orthorhombic LiSrSb (Pnma, no. 62), Te(Sb) center, 1-in-8 replacement by SCAN → computed widest gap in the density of states around EF 1.052 eV, computed E_gap (HOMO-LUMO) 0.000 eV
aluminium arsenide, thin film exposing the (110) face, roughly 14 angstroms thick by PBEsol+D3(BJ) → ionization energy 5.36 eV
tetragonal Ba3PbTi4O12 (I4mm, no. 107) by PBE0 → computed energy band gap 4.20 eV
monoclinic NiPS4 (C2/m, no. 12), two-dimensional (2D) nanosheet, 2-layer by r2SCAN+rVV10 → WF 5.87 eV
rhombohedral Ga5P3As2 (R3m, no. 160), (11-20) surface, film thickness 5.9 Å by revTPSS (remark: doubtful: it includes the strain energy of another functional's geometry) → surface formation energy 0.72 J m⁻²
monoclinic indium(II) sulfide (C2/m, no. 12), S(i)^{×} center, In-rich chemical potentials, 36 atoms per supercell, biaxial ε∥ = +1% in (001) by PET-OMat-S (machine-learned potential) (remark: doubtful: it includes the strain energy of another functional's geometry) → ΔEf 2.45 eV
Hf2ZrSe6 (R-3), sheet, 1 layer by HSE06@PBE → E_vac − E_CBM 4.64 eV
orthorhombic titanium(IV) oxide (Pnma, no. 62), (001) surface, film thickness 9.0 Å by r2SCAN meta-GGA → E_vac − E_CBM 3.84 eV [experiment: TiO2 (rutile, P42/mnm): electron affinity 4 eV (single crystal, derived from Au barrier height, assuming effective mass 9 m0, Au Schottky barrier)]
antifluorite dipotassium hexachlororhenate by AM05 (remark: not the ground state) → total magnetic moment per atom 0.33 μB/atom
tetragonal Ga3As2Sb (I-4m2, no. 119) by DFT (PBE) → atomic volume 25.9 A^3/atom
orthorhombic VTaNbC3 (Imm2, no. 44), (010) surface, film thickness 6.6 Å by DFT-LDA → electronic DOS in a window of about ±0.2 eV centered on the Fermi energy 0.491 states/eV per atom
monoclinic Sn2Ge2C (Cm, no. 8), In(Sn) center (site 2 of 4), x_In = 12.5% by DFT (PBE) (remark: doubtful) → electronic DOS in a window of about ±0.4 eV centered on the Fermi energy 0.175 states/eV per atom
tetragonal cobalt distannide (I4/mcm, no. 140), Bi(Sn) center, 1-in-16 replacement by DFT (PBEsol) → cell length a 6.289 Å, lattice parameter c 5.448 Å, average distance from the dopant site to its 15 nearest neighbors 3.160 Å, ΔV_atom/V_atom 1.224 %
cubic CoNiSi (F-43m, no. 216) by DFT (PBE) → electronic DOS in a window of about ±0.4 eV centered on the Fermi energy 1.290 states/eV per atom, spin polarisation near the Fermi level -54.69 %, maximum local spin moment 1.187 μ_B
rock-salt SrTe (Fm-3m) by PET-OMat-S+D3(BJ) (machine-learned potential) → atomic volume 36.3 A^3/atom
monoclinic Bi3SbS3Te3 (Cm, no. 8), (010) surface, film thickness 4.2 Å by DFT (PBEsol) → ionization energy 5.15 eV
alpha-trilithium nitride, (10-10) surface, film thickness 9.4 Å by DFT (PBE) → ionization energy 2.79 eV
rhombohedral ScInAl2O6 (R3, no. 146) by SevenNet-0 (machine-learned potential) → S-wave velocity of the polycrystalline material 4.165 km/s, elastic-constant Debye temperature TD 634.9 K
monoclinic Al4P2AsSb (Pm, no. 6), Se(As) center, 1-in-4 replacement by PBE+rVV10L → computed widest gap in the density of states around EF 0.478 eV, computed E_gap (HOMO-LUMO) 0.000 eV
trigonal MgZn3O4 (P3m1, no. 156), V(Zn)^{×} center (site 1 of 3), 32-site supercell, all Δμ = 0 relative to the elemental phases by PET-OMat-S (machine-learned potential) → ΔEf 5.36 eV
rhombohedral Bi2Se3 (R-3m), sheet, 2 layers by PBE+D3 → ionization energy 5.63 eV
ferroelectric LiNbO3 (R3c), (11-20) surface, 7.7 Å film by HSE06 hybrid DFT → ionization energy 8.23 eV
WSiC2 (P63mc) by DFT (PBE) → elastic modulus C33 454.7 GPa, elastic modulus C44 59.55 GPa
monoclinic InGa2AlSb4 (Cm, no. 8) by PET-OMAD-S (machine-learned potential) → isotropic shear modulus μ (Hill approximation) 24.87 GPa, E_Hill 63.55 GPa, VRH Poisson's ratio 0.278, empirical-model Hv 3.755 GPa, isotropic aggregate VP 3.907 km/s, S-wave velocity of the polycrystalline material 2.167 km/s
trigonal ScGaN2 (P3m1, no. 156), V(Sc)^{×} center, 36-site supercell, all Δμ = 0 relative to the elemental phases by DFT (PBE) (remark: doubtful: it includes the strain energy of another functional's geometry) → ΔEf 9.76 eV
TaWMo (P3m1), (11-20) surface, 9.1 Å film by DFT (PBE) → average distance from each atom to its closest neighbor 2.687 Å, slab thickness d between the centres of the outermost atoms 6.819 Å, separation of the closest pair of atoms 2.657 Å
rhombohedral K3Zn2HgSb3 (R32, no. 155) by DFT (PBE) → electronic DOS in a window of about ±0.4 eV centered on the Fermi energy 0.046 states/eV per atom, mixing energy relative to KHgSb and KZnSb in the P-6m2 structure 3.604 meV per atom
MgSiO3 (R3c), (11-20) surface, 7.3 Å film by DFT (PBEsol) → ionization energy 6.62 eV
monoclinic CoCu (C2/m, no. 12), (100) surface, film thickness 8.1 Å by r2SCAN meta-GGA → total magnetic moment per atom 0.88 μB/atom
orthorhombic Bi2O2BrCl (Imma, no. 74), two-dimensional (2D) nanosheet, 1 monolayer by PBE+D3(BJ) → ionization energy 7.29 eV
α-CsCl (Pm-3m), (110) surface, 11.5 Å film by HSE06@PBE → E_vac − E_CBM 0.78 eV
rhombohedral CaHfAs2 (R-3m, no. 166), V(Ca)^{×} center, biaxially strained by -0.5% in the (0001) plane ({111} in cubic notation), cell of 28 atoms by DFT (PBEsol) → average displacement of first-nearest-neighbor atoms away from the defect site -0.053 Å, maximum host-atom displacement 0.082 Å